[PBEsol] Rh (#225), random substitution of rhodium by ruthenium, N_defects/N_sites = 25.0/100: RMS atomic displacement from lattice sites = 0.02 Å, ε_max, largest principal strain against the volume-matched perfect crystal, in any cell, ±2 pp = 0.1 %
[r2SCAN ΔSCF on r2SCAN+rVV10 geometries] (101) face of alpha-cristobalite SiO₂ carrying 4.9 hydroxyls per square nanometre as single silanols, C atom (in C3H9O2Si; bonded to 3 H and O; one of 2 alike) of the adsorbed product of the step O-H* + SiMe(OMe)3 → O-SiMe(OMe)2* + MeOH, areal coverage of 0.61 per square nanometer (remark: not checked against measurements; the product may have lower forms): core-level C 1s binding-energy shift (relative to C bonded to 3 H and O in gaseous SiMe(OMe)3) = 0.19 eV, initial-state part of the C 1s shift (relative to C bonded to 3 H and O in gaseous SiMe(OMe)3) = 0.86 eV, final-state (screening) part of the C 1s shift (relative to C bonded to 3 H and O in gaseous SiMe(OMe)3) = -0.67 eV